We ran r²SCAN+rVV10 on antipolar o-HfO2 (Pbca) with 6.25% of cation sites occupied by Y and 6.25% by Nb (epitaxially strained to the (001) plane of the polar phase at 0% biaxial strain, in its own lowest-energy orientation, single Hf28Y2Nb2O64 SQS) and found that its mean Bader charge of Y is 2.25 e, its mean Bader charge of Hf is 2.73 e, its mean Bader charge of Nb is 2.89 e and its mean Bader charge of O is -1.35 e.